Calculated properties

formula; space group; system; functional; remark; result
gaseous SiMe2(SiMe3); -; name: dimethyl(trimethylsilyl)silicon; ωB97M-V//ωB97X-D3(BJ); -; "Si 3p character of the added electron's orbital in the geometry-optimised anion 68 %; Si 3s character of the added electron's orbital in the geometry-optimised anion 16 %; H 1s character of the added electron's orbital in the geometry-optimised anion 7 %; C 2p character of the added electron's orbital in the geometry-optimised anion 5 %; root-mean-square radius of the excess electron's orbital at the optimized anion geometry 2.0 Å"
polar orthorhombic (Pca21) ZrO2 with Y on 6.25% of the cation sites and compensating vacancies on 1.56% of the O sites; -; stress-free, one quasi-random Zr30Y2O63 cell, single domain, axis 1 the long one and 3 along the polarization as counted from fluorite; HSE06; not checked against measurements; "e33 -1.20 C/m2; e31 -1.58 C/m2; e32 -1.63 C/m2; e15 -0.25 C/m2; e24 0.62 C/m2"
elementary step CHNH2* + * → CNH2* + H* on Al3Ta(110) with Al termination; -; -; rev-vdW-DF2; -; "C-H separation at the saddle point for the dissociating bond 1.50 Å; ν‡ (magnitude of the imaginary frequency, fixed slab) 200 cm⁻¹; net Bader charge on the adsorbate in the activated complex -1.36 e; zero-point energy contribution to the forward activation barrier -0.18 eV"
the gas-phase reaction AlH2(NMe2) → AlH2 + NMe2; -; -; a collision-limit estimate on CCSD(T)//PBE0-D3(BJ); not checked against measurements; "log10 of an upper bound on the high-pressure rate constant in s⁻¹ at 200 °C -25.3; log10 of an upper bound on the high-pressure rate constant in s⁻¹ at 300 °C -17.6; log10 of an upper bound on the high-pressure rate constant in s⁻¹ at 400 °C -12.2"
the reaction CH2* → CH* + H* on Si-terminated PtSi(011) (axes b < a < c); -; -; harmonic transition-state theory on rev-vdW-DF2; this method missed its lab check on barriers; "log10 of the forward rate coefficient in s⁻¹ at 200 °C -4.7; log10 of the forward rate coefficient in s⁻¹ at 300 °C -1.5; log10 of the forward rate coefficient in s⁻¹ at 400 °C 0.7"
InGaZnO4 (amorphous, low density, 4.75 g/cm³); -; "O atom (bonded to 3 In; 3.88 Å from the defect) at an O vacancy holding two H (charge 0; as two H on metals; the missing O was bonded to 2 In and 1 Ga; nearest metals Ga at 1.9 Å, In at 2.3 Å, In at 2.3 Å, In at 3.5 Å and Zn at 4.0 Å)"; LAK on r2SCAN geometries; "such values missed their lab check; a learned potential made the glass"; ¹⁷O quadrupolar coupling constant C_Q 3.87 MHz
the aqueous cleavage of the Si-O bond of Si(OH)3-OSiH3 (a cluster model of SiO2) by acid hydrolysis with H3O⁺; -; 2 further explicit waters, etchant at 1 mol/L, associative path; ωB97M-V/SMD//B3LYP-D4; "this method missed its lab check; probably too high, as the hydronium must stay beside the bond"; "electronic energy of the pre-reaction complex with respect to the separated reactants -34.8 kJ/mol; relative electronic energy of TS1 (Si–O formation and H transfer, separated reactants set to zero) 23.1 kJ/mol; electronic energy ΔE of the addition intermediate referenced to the free reactants 12.7 kJ/mol; electronic energy of TS2 (Si-O bond cleavage and H transfer) relative to the separated reactants 25.1 kJ/mol; ΔE_elec of the product complex vs. separated reactants -15.3 kJ/mol"
the reaction CH3CCHC(CH3)O* → CH3CCHCCH3* + O* on Al-terminated θ-CuAl2(001); -; -; optB88-vdW//rev-vdW-DF2; the same calculation in rev-vdW-DF2 missed its lab check; forward activation barrier from the adsorbed reactant 0.19 eV
the transition state in the aqueous cleavage of the Si-O bond of Si(OSiH3)(CH3)2-OSiH3 (a cluster model of a low-k organosilicate) by water (helped by H3PO4); -; "3 further explicit waters, etchant at 1 mol/L, direct path with no adduct; at this point: Si-O forms, Si-O breaks and 4 H transfers"; B3LYP-D4/C-PCM; -; "Si(central)–O(leaving) bond length 1.884 Å; magnitude of the imaginary vibrational frequency 503 cm⁻¹; silicon–oxygen separation along the forming bond 2.020 Å; attack angle relative to the bond to the leaving group 171 deg"
elementary step CH2CHNH2* → CHCHNH2* + H* at the Al/Ni-terminated (110) surface of NiAl; -; -; harmonic transition-state theory on optB88-vdW//rev-vdW-DF2; the same calculation in rev-vdW-DF2 missed its lab check on barriers; "log10 of the forward rate coefficient in s⁻¹ at 200 °C 5.4; log10 of the forward rate coefficient in s⁻¹ at 300 °C 6.6; log10 of the forward rate coefficient in s⁻¹ at 400 °C 7.5; common logarithm of the rate constant of the back reaction in s⁻¹ per site, at 300 °C and unit coverages 6.6; log10 of the fraction of gas-phase collisions with the surface that lead to reaction at 300 °C -4.7"
reaction AlH2(Me-amd)* → AlH2* + Me-amd* on Al-terminated RuAl(100); -; Me-amd: N,N'-dimethylacetamidinate; rev-vdW-DF2; the saddle is mainly another motion than the bond's breaking; "Al-N separation at the saddle point for the dissociating bond 2.11 Å; ν‡ (magnitude of the imaginary frequency, fixed slab) 252 cm⁻¹; net Bader charge on the adsorbate in the activated complex -0.85 e; zero-point energy contribution to the forward activation barrier -0.06 eV"
amorphous multicomponent oxide with In, Ga and Zn cations in a mole ratio of 3:2:1; -; "O atom (bonded to 4 In; 2.70 Å from the defect) at interstitial H (charge -1; as H on metal; nearest metals In at 1.9 Å, In at 1.9 Å, Zn at 2.7 Å, In at 3.2 Å and In at 3.3 Å)"; r²SCAN; "not checked against measurements; a learned potential made the glass; usually not the lowest form at this charge; without the cell's charged background, about 0.2 eV higher per unit of positive charge; with the core hole its sign may differ"; "O 1s XPS binding energy shift (initial-state approximation) referenced to the mean of all O sites in the defect-free film -0.60 eV; initial-state contribution to the O 1s binding energy shift, referenced to the same atom with no defect present -0.28 eV"
silicon–nitrogen bond rupture in a cluster model of polysilazane or hydrogen-rich nitride, SiH3-NHSiH3, through acid hydrolysis with the H3O⁺ ion in aqueous media; -; 3 further explicit waters, etchant at 1 mol/L, associative path; r2SCAN-D4/SMD//B3LYP-D4; "this method missed its lab check; the change with temperature is unreliable; rough, as its top isn't a saddle; ωB97M-V's Si-N barriers are far below those from measured etch rates"; "log10 of the Eyring rate constant per bond (s⁻¹) at 80 °C and 1 M etchant 5.4; log10 of the Eyring rate constant per bond (s⁻¹) at 160 °C and 1 M etchant 5.5"
orthorhombic BaSn; Cmcm, No. 63; r2SCAN structure, axes c < a < b; r²SCAN; -; "product of bulk resistivity and electron mean free path for current along a, with constant mean free path 81.0 ×10⁻¹⁶ Ω m²; b-axis ρ₀λ figure of merit in the constant-mean-free-path approximation 242 ×10⁻¹⁶ Ω m²; (ρ₀λ)_c, constant mean free path 49.5 ×10⁻¹⁶ Ω m²; resistivity scaling figure of merit ρλ (constant-λ approximation, from orientation-averaged σ) 81.8 ×10⁻¹⁶ Ω m²"
tungstenite (WS2); P6_3/mmc, No. 194; vacancy-C pair (VW–CS), 2H polytype, at the measured lattice, charge -2; r²SCAN; such values missed their lab check, which had only other elements; "initial-state W 4f core-level binding energy shift relative to the pristine crystal for an atom 3.7 Å from the defect center (higher value of 2 inequivalent site types at that distance) -0.84 eV; initial-state S 2p core-level shift ΔE_B with respect to the perfect crystal for the atom at 4.0 Å from the defect centre -0.81 eV; initial-state W 4f core-level shift ΔE_B with respect to the perfect crystal for the atom at 4.1 Å from the defect centre -1.09 eV; initial-state S 2p core-level shift ΔE_B with respect to the perfect crystal for the atom at 4.3 Å from the defect centre -0.81 eV"
the reaction CH3OH* → CH3O* + H* on Ir(111); -; -; rev-vdW-DF2; -; "O-H separation at the saddle point for the dissociating bond 1.46 Å; ν‡ (magnitude of the imaginary frequency, fixed slab) 931 cm⁻¹; net Bader charge on the adsorbate in the activated complex -0.17 e; zero-point energy contribution to the forward activation barrier -0.21 eV"
H-covered Si(001)-2×1; -; "reaction GeCl4(g) + H* → GeCl3* + HCl(g) (exchange with a surface group; the two bonds swap partners) at a surface Si atom, 2.36 nm² cell"; transition-state theory on RPBE//r2SCAN+rVV10; not checked against measurements; "log10 of the reaction rate per free site in s⁻¹ from the gas at 1 Torr and 400 °C -15.2; log10 of the reaction rate per free site in s⁻¹ from the gas at 1 Torr and 600 °C -11.0; log10 of the reaction rate per free site in s⁻¹ from the gas at 1 Torr and 800 °C -8.3; log10 of the reaction rate per free site in s⁻¹ from the gas at 1 Torr and 1000 °C -6.5"
bulk ZnO (P63mc) in which zirconium occupies 2.78% of the zinc positions (impurity density 1.2×10²¹ cm⁻³); -; periodic array of neutral dopants, at the undoped r2SCAN lattice, no spin-orbit coupling; LAK on r2SCAN geometries; not checked against measurements; penetration of the Fermi level into the conduction band 1.599 eV
the reaction CO2* → CO* + O* on Mo/N-terminated β-Mo2N(001); -; -; harmonic transition-state theory on rev-vdW-DF2; "this method missed its lab check on barriers; the barrier may be too low, as DFT didn't follow the whole path"; "log10 of the forward rate coefficient in s⁻¹ at 200 °C 7.2; log10 of the forward rate coefficient in s⁻¹ at 300 °C 8.2; log10 of the forward rate coefficient in s⁻¹ at 400 °C 8.9; common logarithm of the rate constant of the back reaction in s⁻¹ per site, at 300 °C and unit coverages 5.0; log10 of the fraction of gas-phase collisions with the surface that lead to reaction at 300 °C 0.0"
gaseous WS3; -; name: tungsten trisulfide; binary-encounter-Bethe (BEB) theory on Hartree-Fock orbitals with an ωB97M-V threshold; "not checked against measurements; Hartree-Fock's electronic state may differ from DFT's"; "total cross section for ionization by electron impact at 70 eV 15.5 Å²; total cross section for ionization by electron impact at 100 eV 14.5 Å²; total cross section for ionization by electron impact at 200 eV 10.9 Å²; total cross section for ionization by electron impact at 500 eV 6.15 Å²; total cross section for ionization by electron impact at 1000 eV 3.67 Å²"
gas-phase ligand exchange CuCl + SiH3N(CH3)2 → Cu(N(CH3)2) + SiH3Cl; -; -; collision-limit rate theory on CCSD(T)//ωB97X-D3(BJ); "not checked against measurements; no saddle was found, and the real rate may be far lower; the pair may be trapped as a complex"; "log10 of the upper-bound bimolecular rate constant in cm³/(molecule·s) at 100 °C (high-pressure limit) -23.4; log10 of the upper-bound bimolecular rate constant in cm³/(molecule·s) at 200 °C (high-pressure limit) -20.4; log10 of the upper-bound bimolecular rate constant in cm³/(molecule·s) at 300 °C (high-pressure limit) -18.4; log10 of the upper-bound bimolecular rate constant in cm³/(molecule·s) at 400 °C (high-pressure limit) -17.0"
amorphous In-Ga-O with In:Ga = 1:2; -; O atom (bonded to 2 In and 1 Ga at 1.79 to 2.14 Å), defect-free, quenched sample 2; r²SCAN; "such values missed their lab check; a learned potential made the glass"; "¹⁷O quadrupolar coupling constant C_Q 4.74 MHz; EFG tensor asymmetry 0.28"
gaseous HfCp(NMe2)2; -; name: (cyclopentadienyl)bis(dimethylamido)hafnium; binary-encounter-Bethe (BEB) theory on Hartree-Fock orbitals with an ωB97M-V threshold; "not checked against measurements; Hartree-Fock's electronic state may differ from DFT's"; "total cross section for ionization by electron impact at 8 eV 0.842 Å²; total cross section for ionization by electron impact at 10 eV 1.92 Å²; total cross section for ionization by electron impact at 12 eV 3.60 Å²; total cross section for ionization by electron impact at 15 eV 6.42 Å²; total cross section for ionization by electron impact at 20 eV 12.7 Å²; total cross section for ionization by electron impact at 30 eV 22.1 Å²"
surface reaction SiClCH2CHCH2(a) → CH2CHCH2(a) + SiCl(a) over Si-terminated IrSi(011) (axes b < a < c); -; -; optB88-vdW//rev-vdW-DF2; "the same calculation in rev-vdW-DF2 missed its lab check; no saddle was found on the path"; proposed-path barrier height above the adsorbed initial state 0.75 eV
the gas-phase dissociation SiI(NMe2)3 → Si(NMe2)3 + I; -; -; r2SCAN-D4//ωB97X-D3(BJ); not checked against measurements; 0 K bond dissociation energy 3.44 eV
WOCl4 adsorbate on a fluorinated α-Al2O3(0001) slab, 15.3 bridging F atoms/nm²; -; coverage 0.73 per nm², intact; r2SCAN+rVV10; not checked against measurements; E_slab+ads − E_slab − E_ads,free -0.47 eV
H2S adsorbed on hydroxylated monoclinic ZrO2(-111), with 4.5 bridging OH per nm²; -; coverage 0.75 per nm², intact; r2SCAN+rVV10; "not checked against measurements; at best metastable, as a reacted form is lower in r2SCAN+rVV10"; E_slab+ads − E_slab − E_ads,free -0.72 eV
GaN(1-100) with an overlayer of Si3N4; -; "N atom (bonded to 1 Si at 1.80 Å and 3 Ga at 1.95 to 1.99 Å; 0.7 Å into the GaN from the interface) in a stack"; PBEsol ΔSCF on HSE06 geometries; "atoms' shifts narrowly missed their lab check; one small model of the interface"; "N 1s binding energy shift relative to the average inside the GaN layer 0.37 eV; initial-state (IS) term of the N 1s core-level shift (CLS) with the mean line inside the GaN set to zero 0.17 eV; ΔBE(N 1s) from final-state screening (vs. GaN interior average) 0.20 eV"
gaseous AuCl(PH3); -; name: chloro(phosphine)gold; PBE0-D3(BJ)//ωB97X-D3(BJ); not checked against measurements; "first vertical ionization energy 9.49 eV; adiabatic ionisation energy 9.40 eV; vertical electron affinity 0.36 eV"
gas-phase dissociation nPrCOOH⁺ (rearranged) → CH3CH2CHC(O)OH + H⁺; -; parent molecule: butyric acid; ωB97M-V//ωB97X-D3(BJ); not checked against measurements; fragmentation energy at 0 K 8.08 eV
hydrogenated a-SiC containing 42 atom % H (Si40C44H60 supercell); -; one CO2 molecule, at one cell's lowest site, centred 2.15 Å from the nearest atom of the undisturbed glass, closest contact O to H 2.11 Å, at rest; r2SCAN+rVV10; "the glass is a bond-switching model; for the intact gas, which may also react with the glass"; "total Bader charge of the molecule -0.07 e; largest bond distance within the molecule 1.170 Å; max. atomic displ. (host atoms) 0.40 Å; host strain energy 0.15 eV"
gas-phase dissociative ionization e⁻ + SiH3(SMe) → SiH2(SMe)⁺ + H + 2 e⁻; -; -; PBE0-D3(BJ)//ωB97X-D3(BJ); not checked against measurements; thermodynamic threshold (T = 0 K) 10.63 eV